Computed values

A Ga atom (bonded to 5 O at 1.83 to 2.31 Å) in amorphous indium-gallium oxide (1:5 In:Ga) (defect-free, melt-quenched sample 7) was studied in r2SCAN with semicore states (remark: such values missed their lab check; a learned potential made the glass; the sign means little, as η is near 1), where its C_Q(⁷¹Ga) equals -11.6 MHz.

Within r²SCAN, a Ga atom (bonded to 4 O; 3.24 Å from the defect) at interstitial H (charge +1; as a hydroxyl; nearest metals Zn at 2.3 Å, Ga at 2.4 Å, Zn at 2.5 Å, Ga at 2.7 Å and Ga at 3.2 Å) in amorphous gallium-zinc oxide (2:1 Ga:Zn) (remark: such values missed their lab check; a learned potential made the glass; includes a lasting rearrangement of the glass) is found to have a C_Q(⁷¹Ga) of -15.9 MHz and an electric-field-gradient (EFG) asymmetry η of 0.21.

A Ga atom (neighbours O at 1.85, 1.96, 2.03 and 2.04 Å; H at 1.75 Å; nearest metal Ga at 2.94 Å; 1.75 Å from the defect) at an O vacancy holding two H (charge +2; as one H on metal and a hydroxyl; the missing O was bonded to 1 In and 2 Ga; nearest metals Ga at 1.9 Å, In at 2.2 Å, Ga at 2.5 Å, Ga at 2.8 Å and Ga at 3.6 Å) in amorphous indium-gallium oxide (1:2 In:Ga) was studied in LAK on r2SCAN geometries (remark: such values missed their lab check; a learned potential made the glass), where its C_Q(⁷¹Ga) equals 21.7 MHz and its electric-field-gradient (EFG) asymmetry η equals 0.71.

Within LAK on r2SCAN geometries, a Ga atom (bonded to 4 O; 3.74 Å from the defect) at interstitial H (charge -1; as H on metal; nearest metals Ga at 1.6 Å, Ga at 2.5 Å, Ga at 3.0 Å, Ga at 3.2 Å and Ga at 3.3 Å) in amorphous Ga2O3 (remark: such values missed their lab check; a learned potential made the glass; usually not the lowest form at this charge; includes a lasting rearrangement of the glass) is found to have a C_Q(⁷¹Ga) of -13.8 MHz.

A Ga atom (with a share of the trapped electrons; neighbours O at 1.85, 1.85 and 1.94 Å; nearest metal Ga at 2.46 Å; 1.43 Å from the defect) at an O vacancy with one H 2.2 Å away (charge -1; as H on metal; the missing O was bonded to 2 Ga and 2 Zn; the metals nearest to the vacant site are Ga at 1.4 Å, Ga at 1.6 Å, Zn at 2.1 Å, Zn at 2.6 Å and Zn at 2.7 Å) in amorphous gallium-zinc oxide (1:1 Ga:Zn) was studied in HSE06 on r2SCAN geometries (remark: such values missed their lab check; a learned potential made the glass; metals trap two of the electrons; the sign means little, as η is near 1), where its C_Q(⁷¹Ga) equals 16.7 MHz and its electric-field-gradient (EFG) asymmetry η equals 0.89.

A Ga atom (bonded to 5 O; 3.48 Å from the defect) at an O vacancy holding one H (charge +1; as H on metal; the missing O was bonded to 2 Ga and 1 Zn; nearest metals Ga at 2.0 Å, Ga at 2.0 Å, Zn at 2.6 Å, Ga at 3.1 Å and Ga at 3.3 Å) in amorphous gallium-zinc oxide (5:1 Ga:Zn) was studied in HSE06 on r2SCAN geometries (remark: such values missed their lab check; a learned potential made the glass; the sign means little, as η is near 1), where its C_Q(⁷¹Ga) equals -17.6 MHz.

A Ga atom (neighbours O at 1.81, 1.83, 1.83 and 1.84 Å; nearest metal In at 2.94 Å; 3.94 Å from the defect) at an O vacancy (charge +2; the missing O was bonded to 1 In and 2 Ga; nearest metals Ga at 2.2 Å, In at 2.2 Å, Ga at 2.8 Å, Zn at 3.0 Å and In at 3.1 Å) in amorphous In-Ga-Zn oxide (In:Ga:Zn = 2:3:1) was studied in LAK on r2SCAN geometries (remark: such values missed their lab check; a learned potential made the glass), where its C_Q(⁷¹Ga) equals -15.2 MHz and its electric-field-gradient (EFG) asymmetry η equals 0.52.

Within LAK on r2SCAN geometries, a Ga atom (with a share of the trapped electrons; neighbours O at 1.87, 1.94 and 1.95 Å; nearest metal Ga at 2.46 Å; 1.35 Å from the defect) at an O vacancy (charge 0; the missing O was bonded to 3 Ga; nearest metals Ga at 1.4 Å, Ga at 1.7 Å, Ga at 2.0 Å, Ga at 3.3 Å and Ga at 3.7 Å) in amorphous phase of In-Ga-Zn-O with 1:4:1 cation stoichiometry (remark: such values missed their lab check; a learned potential made the glass; includes a lasting rearrangement of the glass) is found to have a C_Q(⁷¹Ga) of -28.3 MHz and an electric-field-gradient (EFG) asymmetry η of 0.28.